an adlayer of C2H4 on Rh(111), 1.01 nm² cell by rev-vdW-DF2 => work function for an areal density of 1.0 adsorbates per nm² 4.94 eV, mean net charge per adsorbate from Bader analysis, coverage 1.0 per nm² -0.03 e, work function for an areal density of 2.0 adsorbates per nm² 4.58 eV, mean net charge per adsorbate from Bader analysis, coverage 2.0 per nm² -0.06 e, work function for an areal density of 3.0 adsorbates per nm² 4.30 eV, mean net charge per adsorbate from Bader analysis, coverage 3.0 per nm² -0.09 e
one W atom on free-standing pristine graphene, at 6% biaxial tension, where it lands, in a periodic sheet of 72 atoms by r2SCAN+rVV10 => vacuum level on the atom's side minus Fermi level 4.42 eV
NH<sub>2</sub> overlayer on the Al-terminated (110) face of γ-TiAl, surface cell area 1.37 nm² by rev-vdW-DF2 => work function for an areal density of 0.7 adsorbates per nm² 3.96 eV, mean net charge per adsorbate from Bader analysis, coverage 0.7 per nm² -0.90 e, work function for an areal density of 2.9 adsorbates per nm² 3.25 eV, mean net charge per adsorbate from Bader analysis, coverage 2.9 per nm² -0.90 e, work function for an areal density of 4.4 adsorbates per nm² 2.93 eV, mean net charge per adsorbate from Bader analysis, coverage 4.4 per nm² -0.90 e
initially bare Al(111), after adsorbing 10.9 H per nm², 0.83 nm² cell by rev-vdW-DF2//r2SCAN+rVV10 (remark: a rebuilt layer, which a real surface needn't reach; r2SCAN+rVV10 missed its lab check on level shifts) => work function 4.34 eV, ΔΦ relative to the unmodified surface 0.10 eV